Calculated properties

CF3C(O)2CC(CF3)O adsorbed on Rh(100); rev-vdW-DF2; shortest O-Rh distance (adsorbate O, surface Rh) 2.02 angstrom; shortest C-Rh distance (adsorbate C, surface Rh) 2.02 angstrom; length of the longest O-C bond within the adsorbed species 1.49 angstrom; maximum C-C bond length within the adsorbate 1.56 angstrom; length of the longest C-F bond within the adsorbed species 1.36 angstrom